Computed values

Q: What does r2SCAN give for an O atom (bonded to 3 In; 2.80 Å from the defect) at an O vacancy holding one H (charge +1; as H on metal; the missing O was bonded to 4 In; nearest metals In at 2.1 Å, In at 2.1 Å, In at 2.5 Å, In at 2.9 Å and Zn at 3.7 Å) in amorphous In-Ga-Zn oxide (In:Ga:Zn = 10:1:1) (remark: such values missed their lab check; a learned potential made the glass; the sign means little, as η is near 1)?
A: The quadrupole coupling C_Q of ¹⁷O is 3.02 MHz and the field-gradient asymmetry η is 0.93.

Task: estimate the r2SCAN result for F interstitial at the (101) twin boundary in MnP-type NiSi (lowest-energy site, one solute atom per 1.01 nm²).
Answer: shortest F-Ni distance from the solute 2.32 Å

Task: estimate the r2SCAN result for TiO₂ (I4₁/amd) (anatase, shear system (001)[010], all other stress components zero).
Answer: volume change (at 1.4% shear strain) 0.0 %, volume change (at 3.5% shear strain) -0.1 %, volume change (at 7% shear strain) -0.1 %, volume change (at 10.5% shear strain) -0.3 %, volume change (at 14% shear strain) -0.5 % and volume change (at 17.5% shear strain) -1.0 %

Task: estimate the binary-encounter-Bethe (BEB) theory on G0W0 levels//ωB97X-D3(BJ) result for gaseous GeF4(NMe3) (name: tetrafluoro(trimethylamine)germanium) (remark: not checked against measurements).
Answer: total electron-impact ionization cross section at 12 eV 0.00300 Å², total electron-impact ionization cross section at 15 eV 0.391 Å², total electron-impact ionization cross section at 20 eV 3.43 Å², total electron-impact ionization cross section at 30 eV 9.15 Å², total electron-impact ionization cross section at 50 eV 14.9 Å² and total electron-impact ionization cross section at 70 eV 16.9 Å²

Q: What does r²SCAN-D4/SMD//B3LYP-D4 give for aqueous oxidation of a corner Si(OH)-Si linkage in an H-terminated 10-atom Si cluster that represents the (111) surface, by H₂O₂ in the presence of HCl (3 additional explicit solvent waters, etchant standard state 1 mol/L, etchant pieces together from the start, non-lowest alternative, single-step oxidation) (remark: this method missed its lab check)?
A: The Gibbs energy barrier at 25 °C (largest rise from the reactants or any minimum reached first) is 74.2 kJ/mol.

Task: estimate the ωB97M-V/C-PCM//B3LYP-D4 result for the aqueous oxidation of the Si-P bond of Si(OH)3-PH2 (a cluster model of phosphorus-doped silicon) by H2O2 (extra explicit H2O: 3, etchant: 1 mol/L, path: alternative to lowest found, mechanism: multistep oxidation) (remark: this method missed its lab check; probably too high, as this functional overestimates saddles with a long O-O bond).
Answer: Gibbs energy barrier at 25 °C (largest rise from the reactants or any minimum reached first) 113.7 kJ/mol

Task: estimate the HSE06 result for oxygen interstitial near the heterointerface of an amorphous HfO₂ film on amorphous Al₂O₃ (0.9 Å into the amorphous HfO2 from interface 1, bonded to 1 Hf + 1 O at charge +2, bonded to 2 Al + 1 Hf at charge -2) (remark: one site in one model; includes a wider rearrangement of the stack; not converged with the cell's size; this method missed its lab check).
Answer: transition level above valence band of amorphous Al2O3 (+1/0) 1.80 eV and transition level below conduction band of amorphous Al2O3 (+1/0) 3.64 eV

Q: What does r²SCAN on HSE06 geometries give for the La_Hf-Si_Hf complex in m-HfO₂ (charge 0, spin 1/2, about C1 symmetry, nucleus: Hf with 7 O at 2.01 to 2.27 Å, 2.14 Å from the atom with the most spin) (remark: a lower, rearranged state exists; the isotropic part lacks core polarization)?
A: The isotropic ¹⁷⁷Hf hyperfine coupling a is -18.2 MHz and the axial ¹⁷⁷Hf hyperfine coupling b (A∥ = a + 2b) is 0.74 MHz.

Q: What does ωB97M-V//ωB97X-D3(BJ) give for the gas-phase dissociative ionization e⁻ + MnCp(CO)(PF3) → MnCp(PF3)⁺ + CO + 2 e⁻ (remark: not checked against measurements; a ground state's spin is unsure)?
A: The thermochemical threshold energy at 0 K is 7.10 eV.

Q: What does HSE06 give for the Li_Zn-Na_Zn complex in ZnO (lowest-energy structure taken separately for each charge) (remark: the pair may not be bound; not checked against measurements)?
A: The relaxation volume (charge -2, Fermi level at the valence band top) is 2.3 Å³, the relaxation volume (charge -2, Fermi level at the conduction band bottom) is -2.8 Å³, the slope of the formation energy with tensile biaxial strain in the (001) plane (charge -2, Fermi level at the valence band top) is -22 meV/% and the slope of the formation energy with tensile strain under uniaxial stress along [100] (charge -2, Fermi level at the valence band top) is -6 meV/%.

Q: What does binary-encounter-Bethe (BEB) theory on G0W0 levels//ωB97X-D3(BJ) give for gaseous Co(NMe2)2 (name: bis(dimethylamido)cobalt) (remark: not checked against measurements)?
A: The total electron-impact ionization cross section at 50 eV is 20.5 Å², the total electron-impact ionization cross section at 70 eV is 21.8 Å², the total electron-impact ionization cross section at 100 eV is 21.4 Å², the total electron-impact ionization cross section at 200 eV is 17.5 Å², the total electron-impact ionization cross section at 500 eV is 10.7 Å² and the total electron-impact ionization cross section at 1000 eV is 6.61 Å².

Task: estimate the PBEsol result for Zn_Al substitution at the Σ5 (310)[001] STGB in Cu3Au-type Al₃Sc (solute coverage of 0.95 nm⁻²) (remark: not checked against measurements).
Answer: segregation energy from the same sort of site in bulk Al3Sc (negative if bound) (most stable site) -0.25 eV